With DFT-HSE06, we obtain for Mg$_{6}$SeTe$_{5}$ in R3 (+1% (10$\bar{1}$0) biaxial strain) a theoretical lowest direct bandgap of 3.050 eV, a strain energy per atom of 1.192 meV per atom and an average in-plane normal stress (+ tensile, − compressive) of 0.596 GPa.

With DFT-HSE06, we obtain for La3YS6 in P3m1 (-0.5% biaxial strain in the (11-20) plane) a theoretical lowest direct bandgap of 3.083 eV.

Calculations on Sr2AlTaO6 in Fm-3m (on the lattice of Ba2AlTaO6) with DFT-r2SCAN yield an average nearest-neighbor distance of 2.147 Å and a ⟨d$_{NN}$⟩ (Sr site, 12-fold coordination) of 2.819 Å.

Calculations on rhombohedral FeLaO$_{3}$ with DFT-r2SCAN yield a cell parameter a of 5.611 Å, a c lattice constant of 13.44 Å, a volumetric mass density of 6.599 g/cm³, an average nearest-neighbor distance of 2.088 Å, a shortest Fe–neighbor distance in the first coordination shell of 2.011 Å and a maximum first-shell Fe–neighbour separation r$_{max}$ of 2.011 Å. In experiments on FeLaO3 (orthorhombic perovskite, Pbnm setting, Pnma), the density is 6.656 g/cm³ (X-ray density).

With DFT-r2SCAN, we obtain for AuMg$_{4}$Pd$_{2}$Rh in R$\bar{3}$m (under uniaxial strain of -2% in the [0001] direction) a wavenumber of the lowest-lying optical phonon at the Brillouin zone centre (negative if imaginary) of 78.27 cm-1.

With DFT-PBEsol, we obtain for As$_{2}$SSc$_{3}$ in Immm (at 10 GPa) a wavenumber of the lowest-lying optical phonon at the Brillouin zone centre (negative if imaginary) of 110.0 cm-1.

Calculations on F$_{6}$FeLa in Fm$\bar{3}$m (+1.6% biaxial (110) strain at constant perpendicular cell length) with PET-OMat-S (machine-learned potential) yield a strain energy per atom of 5.007 meV per atom and an average in-plane normal stress (+ tensile, − compressive) of 2.457 GPa.

With PET-OMAD-S (machine-learned potential), we obtain for Cu$_{2}$InTa$_{2}$ in I4/mmm a volume of 16 Å^3/atom.

With PET-OMat-S (machine-learned potential), we obtain for Nb$_{4}$Ti in R$\bar{3}$m a C$_{44}$ of 28.25 GPa, a ν$_{H}$ of 0.435, a v$_{L}$ (polycrystal) of 4.823 km s⁻¹, a S-wave velocity of the polycrystalline material of 1.636 km s⁻¹ and a θ$_{D}$ from elastic constants of 211.2 K.

Calculations on Cl$_{3}$RbV in P6$_{3}$/mmc with DFT-HSE06 (remark: not the ground state) yield a theoretical electronic band gap of 3.2 eV.

Calculations on Al6Si5 in R-3c with GW (G0W0 from r2SCAN) yield a theoretical electronic band gap of 0.9 eV.

With DFT-r2SCAN, we obtain for AlAsLaP in R3m (using the TlAlPAs cell parameters) a wavenumber of the lowest-lying optical phonon at the Brillouin zone centre (negative if imaginary) of -59.53 cm-1.